According to r2SCAN+rVV10, GeOF2 in Pnnm, #58 has a formation enthalpy of -2.3 eV/atom.

At the r2SCAN+rVV10 level, OsSbSe in P21/c shows a shear modulus μ of 88 GPa and a Young's modulus E of 218 GPa.

According to DFT (r2SCAN), Ti7Sr8SiO24 in Pm-3m, #221 has a V/N of 12 A^3/atom.

According to DFT (r2SCAN), CaSi7N10 in Pc, #7 has a V/N of 12 A^3/atom.

According to r2SCAN+rVV10, PtK2Te2 in Immm, #71 has a shear modulus μ of 13 GPa and a Young's modulus E of 33 GPa.

According to DFT (r2SCAN), L21 SnHfNi2 has a shear modulus μ of 57 GPa and a Young's modulus E of 153 GPa.

According to hybrid DFT (HSE06), Ga7Sc23Pd2O48 in P1, #1 has a calculated band gap with SOC of 2.59 eV and an energy above the convex hull of competing phases of 31 meV per atom.

According to hybrid DFT (HSE06), GaVP4O14 in P-1, #2 has a calculated E_g of 2.5 eV.

According to DFT (r2SCAN), W3Ti2N5 in C2/m, #12 has a V/N of 11 A^3/atom.

According to the study of a defect in HSE06 (with r2SCAN's lattice and size correction), Sb vacancy in Cs3Al3Sb4 in P21/c has a donor level below the CBM (HSE06) of 0.67 eV and a ΔE between deepest V_anion level and nearest band edge (HSE06) of 0.67 eV.

According to DFT (r2SCAN), Cu as a dilute alloying solute in Ta2SiC3 in P-3m1, #164 has a solution energy of Cu of 0.82 eV, an enthalpy of dissolution per Cu atom at saturation of 0.87 eV, a ΔV_rel(Cu) of 5.6 Å3 and a ΔH_sol(saturation) − ΔH_sol(elemental reference) of 0.05 eV.

At the DFT (r2SCAN) level, Nb7SeS in C2/m, #12 shows a Wulff-averaged surface energy of 1.25 J/m^2, a relative area of the most exposed facet family in the Wulff construction of 49 %, a flatness of the Wulff polyhedron of 2.01, a crystal elongation from the Wulff construction of 1.24, an equilibrium morphology sphericity of 0.82 and a formation energy at a particle size of 5 nm of -0.252 eV/atom.

At the r2SCAN+rVV10 level, AlNi2Se4 in R-3m, #166 shows a formation enthalpy of -0.6 eV/atom.

At the DFT (r2SCAN) level, PdNi8Nb3 in I4/mmm, #139 shows a formation enthalpy of -0.3 eV/atom.

According to DFT (r2SCAN), Fe2Pd in Fd-3m has a crystal density of 9.25 g/cc, an energy above the convex hull of competing phases of 73 meV per atom, a cohesive energy E_c of 4.49 eV/atom and a DOS(E_F) of 0.48 per eV per atom.

At the r2SCANh level, Ga21Si2As21 in P1, #1 shows a crystal density of 5.19 g/cc and an energy above the convex hull of competing phases of 26 meV per atom.

According to r2SCAN+rVV10, ZrLu2CaSeS5 in P1, #1 has a net spin moment of 0.0 μB/atom.

At the DFT (r2SCAN) level, BeMn15Ca7BaP16 in Cm, #8 shows a formation enthalpy of -1.0 eV/atom.

At the r2SCAN+rVV10 level, ordered K0.5Li0.5ScTe2 in Cmcm, #63 shows a net spin moment of 0.0 μB/atom.

According to r2SCAN+rVV10, ordered MgGe0.5Si0.5N2 in Pc, #7 has a formation enthalpy of -1.1 eV/atom.

At the r2SCAN+rVV10 level, Co4LaK2Ge4 in I4/mmm, #139 shows a net spin moment of 0.0 μB/atom.

According to r2SCAN+rVV10, GaMgSbTe in R3m, #160 has a net spin moment of 0.0 μB/atom.

According to r2SCAN+U, W2Ti21O48 in P222, #16 has a crystal density of 4.27 g/cc and an energy above the convex hull of competing phases of 20 meV per atom.

At the DFT (PBEsol) level, Nb2PSe2 (0001) in P63/mmc, #194 shows a vacuum work function of 5.6 eV.